{"compound": "1T-platinum disulfide", "system": "+3.38% [11̄00]/[0001] shear strain", "method": "LDA", "remark": "doubtful: it relaxed to a cell whose proportions differ from the given one's by over 8%", "min. optical phonon freq. at Γ (imag. as negative) [cm^-1]": 294.9}
{"compound": "SbAsN₆", "space_group": "#146", "method": "PBEsol", "min. optical phonon freq. at Γ (imag. as negative) [cm^-1]": 121.9}